Calculated properties

Formula & Symmetry & Case & Theory & Remark & Result \\
\hline
MgPd3B & I4/mcm & - & DFT (r2SCAN) & - & theoretical energy gap 0.00 eV \\
Cs$_{2}$Sr$_{2}$SbAsO$_{6}$ & No. 147 & - & G0W0 with spin-orbit coupling & - & theoretical energy gap 5.30 eV \\
BaLu2O4 & Pnma & - & DFT (r2SCAN) & - & ΔE$_{f}$ -3.58 eV per atom \\
NaTlS & Pnma & - & DFT (r2SCAN) & - & volume 24.8 Å3/atom \\
CsPbF$_{3}$(010) slab & No. 46 & - & r2SCAN+rVV10 & - & surface energy γ 0.15 J m-2 \\
LiInS$_{2}$ & No. 156 & - & DFT (r2SCAN) & - & K$_{0}$ 53 GPa \\
Co$_{3}$Sn$_{3}$Ge$_{3}$IrTe$_{6}$ & No. 148 & - & DFT (r2SCAN) & - & density 7.75 g/cm3; energy relative to competing phases 12 meV/atom; cohesive energy 3.75 eV per atom \\
CsTlZnSiTe$_{4}$ & No. 15 & - & hybrid DFT (HSE06) & - & ΔE$_{f}$ -0.56 eV per atom \\
La3AlCrTe7 & P63 & - & DFT (r2SCAN) & the magnetic order is undecided & maximum local magnetic moment 3.77 Bohr magnetons; saturation magnetization 0.12 T; unsigned degree of spin polarisation at E$_{F}$ 100 %; energy change from FM to the most stable non-FM ordering 2 meV per magnetic atom \\
Pd$_{5}$Cu$_{2}$In$_{2}$ & No. 136 & spin-orbit: if heavy & phonons alone in r2SCAN, at 300 K & - & phonon-limited electrical resistivity at room temperature (r2SCAN, including any spin-orbit correction) 6.44 μΩ·cm; conduction-electron mean free path at room temperature calculated with r2SCAN plus any correction for spin-orbit interaction 21.2 nm \\
Cs$_{2}$Te$_{2}$S & No. 62 & start: r²SCAN & G0W0@r2SCAN & - & smallest direct energy gap from single-shot GW with r²SCAN orbitals and eigenvalues 2.33 eV; r2SCAN-based G0W0 direct–fundamental gap difference 0.00 eV \\
PbInTeI & R3m & temperature: 300 & r2SCAN+rVV10 & - & max. principal κ$_{L}$ (300 K, BTE, r2SCAN) 0.92 W/m-K; lattice contribution to the thermal conductivity at room temperature (directional average, single isotope per element, r2SCAN + BTE) 0.89 W/m-K; relative weight of four-phonon processes in the scattering of heat-conducting phonons at room temperature (r2SCAN Boltzmann transport) 15.0 %; κ-weighted median phonon MFP (r2SCAN, BTE, 300 K) 9.6 nm; r2SCAN phonon thermal conductivity in the a direction at room temperature from Boltzmann transport theory 0.92 W/m-K; component of the lattice thermal conductivity tensor along b at room temperature (DFT-r2SCAN, BTE) 0.92 W/m-K \\